Computed values

formula; symmetry; method; remark; elastic modulus C11 [GPa]; elastic modulus C12 [GPa]; elastic modulus C13 [GPa]; elastic modulus C33 [GPa]; elastic modulus C44 [GPa]; elastic modulus C66 [GPa]
MgFe2O4 (magnesium ferrite); Imma, No. 74; PBE+D3; "D3 may have made this false; in the model cell's axes, which needn't be the real crystal's"; 253; 101; 111; 231; 87.9; 53.9